[DFT-r2SCAN] η-Ni3Ti (P63/mmc), relaxed using the r2SCAN functional: mean Fermi velocity v_F = 3.83 ×10⁵ m/s
[DFT-r2SCAN] purple plague (Al2Au) (Fm-3m) (remark: not checked against measurements): ρ₀λ product (constant mean free path approximation) = 10.2 ×10⁻¹⁶ Ω m²
[DD-PBE0 on HSE06 geometries] monoclinic HfO2, Ru incorporated on the Hf sublattice (RuHf), charge +1, spin 3/2, about C1 symmetry, nucleus: O with 1 Ru at 2.06 Å and 3 Hf at 2.20 to 2.43 Å, 2.06 Å from the atom with the most spin: isotropic ¹⁷O hyperfine constant A_iso = -3.86 MHz, anisotropic ¹⁷O hyperfine coupling constant b (A∥ = a + 2b) = 3.17 MHz, ¹⁷O NQCC = -3.75 MHz, net spin within the atom's Voronoi cell = 0.097 electrons
[rev-vdW-DF2 on r2SCAN+rVV10 geometries] lone rhodium adatom on suspended monolayer graphene with a carbon monovacancy (remark: the same calculation in r2SCAN+rVV10 missed its lab check): binding energy at the most stable site, relative to the free atom (positive = bound) = 8.40 eV, penetration transition-state energy vs. free atom = -4.73 eV, lowest-energy-site energy with respect to an adatom on the pristine monolayer = -6.63 eV, E_TS for penetration vs. adatom on the pristine sheet = -2.96 eV
[rev-vdW-DF2//r2SCAN+rVV10] bare TiN(100), RuO4 adsorbed on a full inhibitor layer of trimethoxy(propyl)silane (bound by Si(nPr)(OMe)3 → SiC5H13O2* + CH3O*; 1.7 per nm²), 1.78 nm² cell (remark: not checked against measurements): molecular adsorption energy, E(surface + molecule) − E(surface) − E(molecule) = -3.04 eV
[rev-vdW-DF2//r2SCAN+rVV10] bare Ru(0001) surface, reaction RuO4 → RuO3* + O* at a full inhibitor layer of methanesulfonic acid (bound by MeSO3H → CH3SO3* + ½ H2; 5.7 per nm²), less one molecule per cell,, 1.57 nm² supercell (remark: not checked against measurements; from a constrained structure, not a true saddle; the inhibitors move aside, over an unknown barrier): TS energy relative to separated reactants = -1.83 eV, change in transition-state energy on inhibition, inhibited minus uninhibited, most favourable site on each surface = 2.70 eV
[HSE06-D3(BJ)//r2SCAN+rVV10 with a ωB97M-V cluster correction] Si(100)-(2×1):Cl with one Cl on each dimer atom, etch step (*Si)2(*SiCl)Si• + CH3Cl(g) → (*Si)2(*SiCl)SiCl + CH3(g) (the dangling bond taking Cl from CH3Cl), 1.18 nm² surface cell (remark: r2SCAN+rVV10 missed its lab check on barriers; semilocal DFT tends to lower or remove radicals' barriers): E_a from the adsorbed state = 0.54 eV, TS energy relative to separated reactants = 0.25 eV, reverse activation energy from the adsorbed products = 0.87 eV, overall energy barrier, desorption included (largest energy rise from any state to any later state) = 0.54 eV
[DFT-r2SCAN] coincidence interface of Mo(110) with N-terminated TiN(111), 14:13 lattice match, 0.8° rotation, strains of 0.2% and -2.7% in TiN (remark: this method missed its lab check; an idealized interface): interfacial adhesion energy = 4.75 J/m², work of separation for a clean split at the interface, with no atoms transferred between the faces = 5.24 J/m²
[ωB97X-D3(BJ)] pre-reaction complex for the gas-phase reaction MoOCl4 + SiF(OH)(OSiH3)2 → MoO(OSiF(OSiH3)2)Cl3 + HCl, singlet; second reactant: a molecular model of a silanol beside a fluoride; surface modeled: silica: H–Cl distance (bond formed in the reaction) = 2.64 Å, bond order (Mayer) of the H–Cl bond formed on going from reactants to products = 0.00
[HISS + transition-state theory with a kT/h prefactor] V_O defect in the interface region of a-Al2O3 on a-InGa3Zn2O8, 6.7 Å into the amorphous InGa3Zn2O8 from interface 2, total charge 0, reaction: the O vacancy + H2 → 2 H on its cations (remark: one path at one site in one model; not checked against measurements): log10 of the ZPE-corrected forward rate constant in s⁻¹ at 125 °C = -1.9, log10 of the ZPE-corrected forward rate constant in s⁻¹ at 400 °C = 4.4, log10(k_rev/s⁻¹) with zero-point energy correction at 125 °C = 2.0, log10(k_rev/s⁻¹) with zero-point energy correction at 400 °C = 6.7
[RPBE//rev-vdW-DF2] surface reaction RhCl3(ads) + SiH3(ads) → RhCl2(ads) + SiH3Cl(ads) on the Si-terminated (011) surface of MnP-type RhSi (lattice parameters b < a < c) (remark: this method puts whole depositions too far uphill): ΔE_r (each adsorbed species calculated separately) = 0.27 eV
[rev-vdW-DF2] Al(CH3CH(CH2)CH3)2(iPr-amd) adsorbed on Al/Ni-terminated NiAl(110), iPr-amd: N,N'-diisopropylacetamidinate: adsorption-induced change in zero-point energy = -0.01 eV, net Bader charge of the adsorbate = -0.10 e, ΔΦ_ads at an area of 1.64 nm² per adsorbate = -0.29 eV, maximum harmonic vibrational wavenumber of the adsorbate = 3032 cm⁻¹